Calculated properties

Task: estimate the r2SCAN result for the (110) surface of SrLa5Ni2N6 (P4/mmm).
Answer: surface energy per unit area 0.77 J m⁻²

Q: What does r2SCAN+U give for monoclinic CuLa2NiO5 (110) (C2/c) (remark: may be polar)?
A: The surface energy per unit area is 1.23 J m⁻².

Task: estimate the PBEsol result for tetragonal B2Fe5Si (112) (I4/mcm).
Answer: surface energy per unit area 2.78 J m⁻²

Task: estimate the PBEsol result for tetragonal GeNi9 (111) (P4/m).
Answer: surface energy per unit area 2.45 J m⁻²

Task: estimate the r2SCAN result for the (102) surface of TiW4SiB2 (I4/mcm).
Answer: surface energy per unit area 3.26 J m⁻²

Task: estimate the r2SCAN+rVV10 result for the (210) surface of Ba2CaTeO6 (Fm-3m).
Answer: surface energy per unit area 1.47 J m⁻²

Task: estimate the r2SCAN result for the (110) surface of Sc2Pd3PtGa2 (Pmc21).
Answer: surface energy per unit area 1.51 J m⁻²

Task: estimate the r2SCAN result for tetragonal Al2CoMn5Ta4 (113) (P-4m2).
Answer: surface energy per unit area 2.44 J m⁻²

Task: estimate the r2SCAN result for the (100) surface of CsSrI3 (Pnma).
Answer: surface energy per unit area 0.17 J m⁻²

Q: What does r2SCAN give for the (130) surface of Cr3BC (Cmcm)?
A: The surface energy per unit area is 2.18 J m⁻².

Q: What does r2SCAN give for orthorhombic Bi2O6Te (130) (Cmce)?
A: The surface energy per unit area is 1.01 J m⁻².

Task: estimate the r2SCAN result for hexagonal C3GaNb4 (10-12) (P6_3/mmc).
Answer: surface energy per unit area 2.41 J m⁻²

Q: What does r2SCAN give for the (111) surface of cervantite (O2Sb)?
A: The surface energy per unit area is 1.03 J m⁻².

Task: estimate the r2SCAN result for rhombohedral MgNaScTe3 (11-20) (R3m).
Answer: surface energy per unit area 0.48 J m⁻²

Q: What does r2SCAN give for orthorhombic IrO5Sr2 (100) (Pnma)?
A: The surface energy per unit area is 0.82 J m⁻².

Q: What does r2SCAN+rVV10 give for monoclinic CdHgO2 (010) (P2_1/c)?
A: The surface energy per unit area is 0.85 J m⁻².

Q: What does r2SCAN give for tetragonal B2BeO4 (101) (I-42d)?
A: The surface energy per unit area is 0.88 J m⁻².

Task: estimate the r2SCAN result for orthorhombic Ir2O6W (201) (Pna2_1) (remark: may be polar).
Answer: surface energy per unit area 1.48 J m⁻²

Task: estimate the r2SCAN+rVV10 result for tetragonal InSe (110) (P4_2/m).
Answer: surface energy per unit area 0.42 J m⁻²

Q: What does r2SCAN+rVV10 give for the (111) surface of ZrOS (P213)?
A: The surface energy per unit area is 1.06 J m⁻².

Task: estimate the r2SCAN result for cubic Si3Ta4 (411) (I-43d).
Answer: surface energy per unit area 2.06 J m⁻²

Q: What does r2SCAN give for monoclinic CaO6RuScSr (11-2) (P2_1)?
A: The surface energy per unit area is 1.42 J m⁻².

Task: estimate the r2SCAN result for orthorhombic BO3Y (110) (Pnma).
Answer: surface energy per unit area 0.29 J m⁻²

Task: estimate the r2SCAN result for the (20-1) surface of Zr4IrSi4 (C2/m).
Answer: surface energy per unit area 1.95 J m⁻²

Q: What does r2SCAN+rVV10 give for orthorhombic B2C2Mg (001) (Cmce)?
A: The surface energy per unit area is 1.81 J m⁻².

Q: What does r2SCAN give for trigonal AgGaS2 (01-11) (P3m1) (remark: may be polar)?
A: The surface energy per unit area is 0.25 J m⁻².

Q: What does r2SCAN give for the (100) surface of TiCo7 (Fm-3m)?
A: The surface energy per unit area is 2.44 J m⁻².

Task: estimate the r2SCAN result for orthorhombic Mg2O4Si (101) (Pnma).
Answer: surface energy per unit area 0.91 J m⁻²

Task: estimate the r2SCAN result for tetragonal GaHgMn2 (001) (P4/mmm).
Answer: surface energy per unit area 1.09 J m⁻²

Q: What does r2SCAN give for the (112) surface of Mn2Co4SbAs (P4/mmm)?
A: The surface energy per unit area is 1.54 J m⁻².

Task: estimate the r2SCAN result for tetragonal GaO6TaTi (110) (P4_2nm).
Answer: surface energy per unit area 0.83 J m⁻²

Q: What does r2SCAN give for trigonal Ba3O9Sc4 (11-22) (P-31c)?
A: The surface energy per unit area is 1.15 J m⁻².